Relaxed structures from a DFT study of an O vacancy near the interface of Al2O3 on As-terminated GaAs(001)

They can include metastable forms and reference structures, such as a clean host or a free molecule. Learned potentials proposed many of the starting structures, and made any amorphous part.

A periodic cell (Al56As56Ga48H4O77), relaxed in HSE06:
241
Lattice="11.3358 0 0 0 11.3358 0 -0.0883 -0.3394 31.3893" pbc="T T T"
As 9.625 3.467 0.015
As 1.104 6.513 0.246
As 3.624 3.528 0.255
As 7.549 7.332 0.291
As 0.858 0.4 0.373
H 0.041 5.459 0.508
As 10.33 10.033 0.543
As 4.855 10.157 0.731
As 6.554 0.583 0.909
Ga 8.58 5.289 1.371
Ga 11.162 2.537 1.611
Ga 5.379 2.685 1.741
Ga 2.704 5.28 1.679
Ga 0.036 8.067 1.789
Ga 5.899 8.176 1.866
Ga 2.753 11.02 1.878
Ga 8.573 10.944 2.068
As 7.079 3.977 2.985
As 4.237 6.742 3.038
As 1.32 3.856 3.143
As 9.839 6.68 3.104
As 1.437 9.483 3.236
As 4.126 1.168 3.269
As 9.941 1.167 3.279
As 7.143 9.54 3.439
Ga 5.653 5.328 4.487
Ga 8.413 2.576 4.567
Ga 11.271 5.298 4.552
Ga 2.87 8.075 4.611
Ga 0.003 10.974 4.623
Ga 2.714 2.545 4.677
Ga 8.549 8.044 4.707
Ga 5.606 11.041 4.654
As 7.055 1.12 6.02
As 9.857 3.927 6.024
As 4.231 3.952 5.99
As 1.397 6.684 5.994
As 7.03 6.681 6.038
As 9.939 9.548 6.047
As 4.217 9.563 6.031
As 1.376 1.055 6.073
Ga 5.625 2.525 7.43
Ga 11.27 2.481 7.447
Ga 0.021 8.127 7.438
Ga 5.648 8.155 7.444
Ga 8.482 10.992 7.425
Ga 2.814 5.319 7.455
Ga 8.457 5.305 7.477
Ga 2.81 10.976 7.477
As 4.24 1.085 8.857
As 9.88 1.06 8.877
As 1.383 3.886 8.857
As 7.042 3.894 8.886
As 9.903 6.738 8.85
As 4.224 6.752 8.871
As 1.399 9.54 8.878
As 7.07 9.573 8.854
Ga 2.81 2.481 10.289
Ga 8.461 2.476 10.301
Ga 5.648 5.345 10.289
Ga 11.298 5.306 10.275
Ga 2.812 8.149 10.316
Ga 8.491 8.148 10.279
Ga 11.3 10.947 10.282
Ga 5.67 11.016 10.279
As 1.396 1.025 11.672
As 7.092 1.055 11.746
As 4.234 3.933 11.692
As 9.843 3.936 11.704
As 1.387 6.698 11.707
As 7.089 6.731 11.72
As 4.239 9.605 11.682
As 9.872 9.553 11.728
Ga 11.253 2.439 13.008
Ga 5.696 2.558 13.096
Ga 11.266 8.078 13.108
Ga 5.687 8.214 13.066
Ga 2.838 11 13.144
Ga 2.809 5.305 13.156
Ga 8.451 5.319 13.235
Ga 8.496 10.967 13.216
As 1.365 3.763 14.426
As 9.959 1.078 14.547
As 4.276 1.18 14.483
As 4.301 6.804 14.491
As 1.382 9.488 14.464
As 7.036 9.528 14.616
As 7.043 3.876 14.684
As 9.908 6.718 14.661
Ga 11.234 5.031 15.898
Ga 2.841 8.169 15.909
Ga 0.109 10.959 15.924
Ga 5.673 11.124 15.917
Ga 2.803 2.484 15.974
Ga 5.496 5.301 16.019
Ga 8.549 2.422 16.09
Ga 8.535 8.204 16.119
As 1.938 6.055 16.994
As 9.54 10.141 17.138
As 3.698 10.203 17.15
As 1.878 0.608 17.387
As 3.699 4.34 17.423
As 10.155 3.577 17.501
As 7.063 6.656 17.512
As 7.057 1.015 17.568
H 5.958 2.101 17.744
H 1.472 6.316 18.411
Al 8.721 5.181 18.593
Al 10.041 9.846 19.404
Al 4.243 10.256 19.502
O 9.739 6.088 19.709
Al 6.38 7.377 19.721
O 10.854 8.341 20.018
O 5.06 8.717 20.001
O 5.323 0.276 20.099
O 8.22 4.283 20.15
O 8.423 10.109 20.156
O 2.603 10.302 20.215
O 0.117 10.687 20.205
Al 7.286 0.106 20.295
O 2.732 1.99 20.269
O 2.199 7.504 20.254
Al 1.49 0.562 20.415
O 5.492 3.237 20.423
Al 1.145 9.126 20.401
O 5.104 6.254 20.452
O 8.294 1.554 20.628
Al 4.45 1.785 20.567
O 0.359 4.615 20.634
O 0.268 1.946 20.668
Al 3.917 7.557 20.692
Al 7.264 3.03 20.815
O 2.837 4.682 20.822
Al 1.538 5.907 20.791
O 7.726 7.725 20.8
Al 9.894 4.721 20.934
Al 9.569 7.391 20.929
Al 1.537 3.258 20.964
Al 4.59 4.687 21.129
Al 10.024 1.589 21.367
Al 7.853 9.21 21.868
O 9.713 3.226 22.1
O 7.215 10.896 22.136
O 9.714 6.018 22.182
O 9.563 8.836 22.23
O 1.026 9.082 22.186
O 1.802 0.628 22.295
O 4.422 1.695 22.337
O 3.751 7.731 22.427
O 1.304 6.371 22.507
O 10.265 0.304 22.601
O 7.007 2.907 22.59
Al 10.874 9.959 22.688
O 1.471 3.447 22.908
O 4.843 4.512 22.85
Al 3.423 0.404 23.025
Al 2.06 7.913 22.997
O 4.14 10.249 22.996
O 6.661 8.519 23.18
Al 4.92 8.805 23.277
Al 5.441 2.632 23.43
Al 8.554 3.064 23.418
Al 1.36 1.798 23.576
Al 1.294 5.066 23.705
Al 7.504 0.205 23.76
Al 9.515 5.918 23.907
O 8.638 1.534 24.202
O 6.014 0.92 24.376
O 8.47 4.497 24.379
O 2.777 1.176 24.492
O 8.715 7.361 24.472
Al 10.03 0.444 24.602
O -0.004 1.759 24.645
Al 4.588 5.053 24.587
O 2.753 5.609 24.575
O 2.023 8.489 24.64
O 8.714 10.413 24.561
O 11.083 5.364 24.651
Al 6.708 7.666 24.829
O 4.971 3.325 24.947
O 4.898 8.248 24.945
O 6.261 5.934 25.023
Al 0.669 9.603 25.215
Al 9.109 8.856 25.336
Al 7.48 4.901 25.84
Al 3.413 9.024 25.777
Al 5.59 0.358 26.007
O 4.212 10.599 25.995
Al 2.837 0.551 26.163
O 7.557 8.531 26.255
O 10.713 8.771 26.252
O 1.834 10.384 26.258
Al -0.001 1.985 26.439
Al 2.72 6.044 26.361
O 10.284 0.527 26.506
O 4.125 5.031 26.472
Al 10.813 5.125 26.487
O 8.978 5.617 26.605
Al 4.728 3.388 26.719
O 4.462 1.528 26.837
O 1.729 1.887 26.818
O 6.978 0.054 26.925
O 3.142 7.696 26.946
O 10.61 3.472 26.959
O 6.542 3.845 26.965
O 1.131 5.616 26.95
Al 7.719 8.41 27.979
Al 11.131 8.703 28.055
Al 10.332 0.314 28.279
O 3.745 3.157 28.421
Al 8.826 5.655 28.382
O 7.423 6.748 28.481
Al 6.942 0.13 28.641
Al 1.776 2.385 28.558
O 10.547 5.511 28.641
O 9.419 8.617 28.589
O 0.206 10.351 28.64
Al 4.451 1.396 28.737
O 11.22 1.776 28.677
Al 6.8 3.581 28.735
O 1.034 7.629 28.664
Al 2.951 7.719 28.737
O 8.464 4.034 28.881
Al 1.044 5.751 28.885
O 5.146 -0.238 28.995
O 6.232 1.935 28.984
Al 10.562 3.542 29.047
O 8.807 0.019 29.109
O 2.669 0.893 29.065
O 1.072 3.903 29.128
O 2.907 5.912 29.06
O 7.123 9.541 29.211
O 4.834 7.802 29.278
O 5.652 4.875 29.392
O 2.933 9.438 29.358
Al 3.897 4.504 29.625
Al 1.747 10.758 29.554
Al 6.103 6.586 29.728
Al 4.74 9.553 29.73
Al 8.811 9.726 29.941
H 6.846 0.413 30.844

A periodic cell (Al112As112Ga96H8O155, charge +2), relaxed in HSE06:
483
Lattice="11.3358 11.3358 0 -11.3358 11.3358 0 -0.0883 -0.3394 31.3893" pbc="T T T"
As -1.715 14.874 0.064
As -1.727 3.502 0.177
As -7.689 14.872 0.246
As -3.811 7.426 0.29
As -10.461 11.773 0.348
As 3.616 14.886 0.288
As 1.117 17.883 0.25
As -3.805 18.687 0.318
As 1.103 6.535 0.417
As 0.881 11.792 0.445
H 0.045 16.833 0.499
As -1.005 21.4 0.53
H 0.026 5.483 0.63
As -0.995 10.074 0.574
As -6.483 10.204 0.644
As 4.864 10.18 0.751
As -4.77 11.946 0.894
As 6.566 11.956 0.918
Ga -2.779 16.668 1.421
Ga -2.746 5.383 1.465
Ga -0.145 2.535 1.703
Ga 2.782 5.261 1.736
Ga -0.179 13.936 1.66
Ga 2.709 16.653 1.693
Ga -5.944 14.042 1.764
Ga 5.38 14.047 1.753
Ga 0.039 19.433 1.79
Ga 0.006 8.168 1.881
Ga 5.9 8.202 1.889
Ga -5.479 8.256 1.863
Ga -8.581 11.049 1.852
Ga 2.779 11.057 1.919
Ga -2.754 10.98 2.099
Ga 8.577 10.965 2.065
As -4.265 15.338 3.017
As 7.064 15.359 3.004
As 4.237 18.118 3.043
As 4.25 6.769 3.074
As -1.492 18.052 3.119
As 1.349 3.879 3.182
As -1.488 6.736 3.169
As 1.33 15.239 3.17
As 1.446 20.849 3.228
As 1.461 9.53 3.287
As -7.212 12.52 3.267
As -1.402 12.545 3.309
As 4.141 12.542 3.303
As 9.934 12.502 3.317
As -4.208 9.579 3.446
As 7.152 9.565 3.454
Ga -5.683 16.681 4.531
Ga 5.64 16.701 4.513
Ga -0.051 5.318 4.595
Ga -2.939 13.938 4.604
Ga 8.406 13.941 4.581
Ga -0.071 16.665 4.579
Ga 2.864 19.441 4.622
Ga 0.009 22.313 4.645
Ga -2.811 8.093 4.748
Ga 2.873 8.09 4.651
Ga -0.005 11.012 4.656
Ga -5.741 11.071 4.673
Ga 5.613 11.062 4.671
Ga -8.611 13.881 4.71
Ga 2.709 13.908 4.701
Ga -2.784 19.404 4.727
As -1.482 3.945 6.041
As 1.398 6.705 6.028
As -7.125 9.586 6.047
As -4.294 12.477 6.046
As 7.053 12.482 6.036
As -7.109 15.3 6.018
As -1.486 15.288 6.045
As 4.223 15.315 6.009
As 1.394 18.049 6.009
As -4.315 6.708 6.063
As -1.405 9.581 6.075
As 4.222 9.584 6.052
As -9.965 12.401 6.094
As 1.371 12.42 6.099
As -4.302 18.041 6.06
As -1.397 20.899 6.07
Ga 8.478 11.01 7.44
Ga 5.618 13.88 7.446
Ga -0.073 2.493 7.468
Ga -2.886 5.323 7.496
Ga 2.808 5.327 7.486
Ga 0.008 8.145 7.465
Ga -5.704 8.176 7.468
Ga 5.643 8.17 7.467
Ga -8.534 10.988 7.501
Ga -2.868 11.015 7.454
Ga 2.804 10.991 7.494
Ga -0.078 13.84 7.471
Ga -5.719 13.875 7.464
Ga -2.887 16.658 7.503
Ga 2.802 16.677 7.475
Ga 0.012 19.476 7.463
As 1.372 3.896 8.879
As -1.441 6.75 8.871
As 4.218 6.764 8.893
As -4.277 9.588 8.877
As 1.393 9.554 8.896
As 7.064 9.589 8.869
As -7.108 12.433 8.88
As -1.467 12.416 8.901
As 4.234 12.435 8.869
As 9.869 12.409 8.897
As -4.302 15.246 8.911
As 1.372 15.24 8.874
As 7.035 15.243 8.902
As -1.443 18.088 8.871
As 4.212 18.104 8.891
As 1.389 20.889 8.899
Ga -0.052 5.312 10.297
Ga -2.862 8.154 10.296
Ga 2.8 8.156 10.335
Ga -5.681 11.025 10.3
Ga -0.048 10.958 10.296
Ga 5.66 11.026 10.293
Ga -8.541 13.823 10.312
Ga -2.889 13.825 10.327
Ga 2.798 13.826 10.297
Ga 8.444 13.818 10.322
Ga -5.701 16.688 10.314
Ga -0.054 16.653 10.292
Ga 5.633 16.688 10.302
Ga -2.863 19.492 10.296
Ga 2.794 19.492 10.335
Ga -0.05 22.292 10.3
As -1.506 3.937 11.722
As -4.257 6.73 11.733
As 1.379 6.699 11.727
As -7.115 9.613 11.697
As -1.477 9.558 11.74
As 4.232 9.61 11.697
As -9.958 12.369 11.692
As 1.384 12.37 11.682
As -7.116 15.271 11.715
As -1.506 15.284 11.724
As 4.217 15.273 11.703
As 1.37 18.039 11.722
As -4.26 18.072 11.742
As -1.484 20.896 11.739
As -4.263 12.4 11.766
As 7.07 12.397 11.767
Ga -0.103 2.438 13.032
Ga -0.09 13.785 13.016
Ga -0.09 8.075 13.115
Ga -5.671 8.207 13.064
Ga 5.671 8.215 13.089
Ga 2.829 11.007 13.143
Ga -5.662 13.893 13.121
Ga 5.667 13.898 13.115
Ga -0.097 19.413 13.113
Ga -2.906 5.307 13.248
Ga 2.791 5.298 13.178
Ga -8.52 11.002 13.153
Ga -2.857 10.971 13.22
Ga 8.474 10.966 13.227
Ga 2.784 16.636 13.163
Ga -2.901 16.658 13.257
As 1.353 3.752 14.455
As 4.286 6.793 14.514
As 1.381 9.482 14.456
As -1.389 12.419 14.546
As -7.093 12.515 14.507
As 4.234 12.525 14.506
As 1.347 15.097 14.452
As 4.276 18.133 14.483
As 1.354 20.825 14.459
As -4.32 9.524 14.608
As 7.023 9.525 14.638
As 9.931 12.408 14.564
As -1.437 6.697 14.666
As -4.308 15.209 14.704
As 7.02 15.207 14.702
As -1.445 18.055 14.678
Ga -0.129 5.005 15.922
Ga 2.816 8.153 15.916
Ga 0.105 10.954 15.89
Ga -5.712 11.084 15.909
Ga 5.651 11.129 15.908
Ga -0.129 16.365 15.917
Ga 2.803 19.486 15.884
Ga 0.078 22.277 15.925
Ga -8.558 13.808 16.017
Ga 2.786 13.84 16.02
Ga -5.847 16.637 16.044
Ga 5.455 16.633 16.014
Ga -2.832 8.175 16.087
Ga 8.508 13.734 16.11
Ga -2.781 13.771 16.093
Ga -2.805 19.539 16.144
As 1.919 6.03 17.022
As 1.908 17.396 16.996
As -1.809 10.131 17.067
As -7.674 10.162 17.142
As 3.678 10.189 17.138
As 9.519 10.158 17.169
As 3.684 4.338 17.448
As -9.488 11.891 17.406
As 1.854 11.904 17.41
As -1.23 3.558 17.524
As -4.322 6.67 17.493
As -4.296 12.324 17.536
As -1.196 14.898 17.53
As 3.665 15.704 17.455
As -4.257 17.967 17.538
As 7.007 12.33 17.584
H -5.385 13.391 17.791
H 5.913 13.41 17.778
H 1.439 6.263 18.45
H 1.453 17.692 18.405
Al -2.688 5.179 18.541
Al -2.622 16.485 18.648
Al -1.293 9.775 19.29
Al -1.319 21.125 19.423
Al -7.116 10.211 19.481
Al 4.251 10.232 19.465
O -1.643 6.109 19.617
Al -4.958 7.362 19.719
Al 6.416 7.38 19.731
O -1.611 17.397 19.756
O -0.428 8.31 19.978
O -6.292 8.681 20.001
O 5.082 8.716 20.009
Al -4.004 11.449 20.042
O -6.054 11.588 20.028
O -0.456 19.618 19.967
O -3.186 4.315 20.127
O -2.878 10.1 20.056
O 8.389 10.092 20.149
O 2.246 7.503 20.233
O -8.782 10.238 20.152
O 2.582 10.251 20.152
O 5.293 11.567 20.155
Al 1.515 11.904 20.232
O -8.623 13.295 20.181
O 2.764 13.308 20.226
O -3.101 15.588 20.246
O 0.033 10.634 20.324
Al 7.259 11.433 20.293
Al -9.865 11.855 20.338
O 2.222 18.76 20.264
O 5.129 6.248 20.443
Al 1.213 9.051 20.398
O 0.283 13.29 20.437
O -5.816 14.534 20.375
Al 1.177 20.349 20.398
O 0.052 21.933 20.416
O -6.209 6.21 20.458
O -2.965 12.874 20.516
Al -6.904 13.097 20.495
O 5.46 14.502 20.477
O 0.248 1.918 20.561
O 0.353 4.614 20.565
O 8.253 12.903 20.555
O 0.354 15.92 20.634
Al 1.562 5.888 20.693
Al -7.401 7.501 20.709
Al 3.957 7.547 20.701
Al 4.426 13.055 20.674
Al -1.466 4.736 20.834
O 2.855 4.658 20.757
Al -1.787 7.41 20.848
O 7.743 7.71 20.835
O -3.609 7.768 20.784
Al 7.241 14.364 20.813
O 2.841 15.963 20.835
Al 1.547 17.183 20.82
Al 1.525 3.225 20.852
Al -4.044 14.298 20.856
Al 1.55 14.549 20.934
Al 4.616 4.653 21.022
Al -1.434 16.047 20.992
Al -1.745 18.714 20.962
Al 4.591 15.981 21.137
Al -1.27 13.001 21.193
Al -1.355 1.633 21.26
Al -3.484 9.271 21.848
Al 7.882 9.23 21.859
O -1.665 3.255 22.025
O -4.109 10.965 21.986
O -1.64 6.057 22.067
O -1.749 8.993 22.149
Al -0.448 10.197 22.101
O 7.195 10.898 22.144
O 1.724 11.9 22.098
O 1.01 9.124 22.227
O -9.554 11.887 22.213
O -1.555 14.493 22.16
O -1.575 17.342 22.225
O -1.727 20.211 22.167
O 1.057 20.316 22.172
O -7.028 13.043 22.269
O 1.353 6.368 22.41
O -7.553 7.684 22.445
O 3.766 7.765 22.426
Al -0.386 21.433 22.359
O 10.147 11.713 22.474
O 4.297 12.928 22.459
O -4.408 13.822 22.532
O 1.345 17.609 22.544
O -0.783 11.9 22.557
O 6.995 14.17 22.592
O 1.496 3.379 22.768
O 1.359 14.617 22.841
O -6.391 15.801 22.753
O 4.849 15.817 22.846
O -7.155 10.225 22.912
Al 2.042 7.914 22.992
Al -7.928 11.686 22.963
Al 2.077 19.17 23.006
Al 3.163 11.679 23.081
O -4.621 8.548 23.169
O 6.655 8.544 23.184
Al -4.11 12.191 23.215
Al -6.375 8.791 23.253
Al 4.916 8.83 23.311
O 3.873 10.165 23.345
Al -6.018 14.024 23.338
Al -2.774 3.012 23.392
Al 0.821 12.899 23.359
Al 1.358 1.745 23.463
Al 1.334 5.001 23.529
Al 5.446 13.85 23.465
Al 1.319 16.247 23.698
Al -1.828 5.867 23.764
Al 7.511 11.515 23.792
Al -1.898 14.139 23.882
Al -1.775 17.186 23.94
O 8.641 12.848 24.228
O -0.094 21.657 24.161
O -2.832 4.468 24.339
O -5.481 12.279 24.284
O -0.238 5.322 24.406
O 2.823 5.406 24.432
O 5.994 12.205 24.382
O -8.601 12.422 24.444
O -2.862 12.724 24.397
O -2.71 15.642 24.409
O -2.572 18.668 24.445
O -0.009 1.774 24.5
Al 4.67 5.046 24.491
O -2.564 7.278 24.466
Al 10.071 11.725 24.485
O 2.127 12.169 24.471
O 8.699 10.384 24.561
O -0.342 13.575 24.632
Al 4.63 16.345 24.567
O 2.767 16.812 24.589
O 2.098 8.06 24.721
O -0.21 16.622 24.685
O 2.089 19.761 24.651
Al 6.79 7.644 24.802
Al -4.579 7.659 24.809
O -6.375 8.246 24.928
O 5.02 14.634 24.948
O -6.396 14.676 24.904
O -4.982 17.223 24.918
O -5.019 5.924 24.99
O 4.956 8.243 24.993
O -2.188 10.16 24.991
Al -2.18 20.183 25.312
Al 0.814 20.814 25.346
Al -2.084 8.568 25.554
Al 3.471 9.046 25.688
Al -3.785 4.912 25.812
Al -7.834 8.99 25.791
Al -2.628 11.597 25.776
Al -3.782 16.167 25.776
Al -5.741 11.736 25.911
O -7.029 10.579 25.98
O 4.019 10.707 26.025
Al 5.501 11.713 26.021
Al 2.772 6.059 26.124
Al 2.373 11.526 26.114
Al -8.469 11.854 26.137
Al 0.054 2.035 26.247
Al -0.441 5.21 26.213
O 7.619 8.485 26.239
Al 1.183 8.131 26.316
O -3.748 8.38 26.337
O -9.363 10.293 26.329
O -0.569 20.077 26.259
O 4.179 5.122 26.42
O 1.77 9.863 26.378
Al -0.161 13.356 26.39
Al 2.771 17.335 26.355
O 1.044 6.194 26.497
O 10.344 11.945 26.471
O 4.21 16.371 26.474
Al -0.475 16.464 26.549
O -2.232 5.596 26.597
O -0.592 8.37 26.57
O -2.329 16.933 26.585
O -0.355 3.611 26.731
Al 4.82 14.733 26.725
Al -6.592 14.778 26.678
O 1.728 1.805 26.816
O -4.171 11.553 26.769
O -6.84 12.88 26.777
O 3.052 7.705 26.936
O 6.889 11.248 26.889
O -1.342 12.102 26.878
O 1.488 12.927 26.892
O 4.614 12.958 26.888
O -4.772 15.181 26.917
O 3.208 18.992 26.934
O 6.643 15.215 26.971
O 1.181 16.958 26.975
O -0.691 14.823 27.115
Al 7.752 8.453 27.97
Al -3.674 8.302 28.066
Al -0.171 20.078 28.083
Al 10.361 11.739 28.234
O -7.497 14.555 28.35
Al -2.397 5.578 28.373
Al -0.35 8.731 28.37
O 3.695 14.485 28.432
Al -2.491 17.022 28.366
Al 1.645 2.369 28.546
O -3.843 6.619 28.527
O -3.877 18.129 28.488
Al 6.935 11.463 28.597
Al -4.385 11.563 28.625
Al -1.033 11.756 28.628
Al 1.719 13.679 28.613
O -0.763 16.909 28.637
O -1.884 20.005 28.582
O 0.248 21.755 28.614
O -0.171 1.892 28.75
O 1.03 7.672 28.672
Al 4.453 12.744 28.698
Al -6.892 12.791 28.671
Al 6.893 14.877 28.733
Al -4.535 14.976 28.707
O 1.09 19.01 28.665
Al 3.02 19.061 28.725
Al 3.006 7.719 28.774
O -2.048 8.636 28.782
O 0.153 10.394 28.778
O -6.153 11.147 28.825
O -2.738 3.939 28.859
O -0.734 5.519 28.888
O -5.064 13.3 28.912
O -2.885 15.426 28.901
Al 1.092 17.124 28.901
O 5.139 11.108 29
O 8.825 11.401 29.039
O -0.104 13.161 29.012
O 6.292 13.252 28.984
O 2.872 5.944 29.137
O 2.674 12.219 29.098
O -8.652 12.293 29.061
O 1.112 15.276 29.143
O 2.953 17.263 29.084
O 1.127 3.941 29.208
O -6.429 7.768 29.227
O 4.849 7.828 29.242
O -4.371 9.525 29.168
O 7.153 9.57 29.216
O -2.645 11.325 29.239
Al -0.725 14.94 29.157
Al -0.761 3.591 29.348
Al 1.024 5.805 29.325
O -8.294 9.467 29.296
O 2.927 9.425 29.411
O 5.692 16.134 29.411
O -5.679 16.258 29.361
Al -9.513 10.763 29.528
Al 3.912 4.516 29.611
Al -6.434 9.555 29.618
Al 1.77 10.773 29.647
Al 3.9 15.811 29.628
Al -5.218 6.508 29.735
Al 6.135 6.62 29.726
Al 4.748 9.579 29.752
Al 8.845 9.802 29.909
Al -2.753 9.67 30.137
H -4.523 11.846 30.824
H 6.84 11.788 30.851
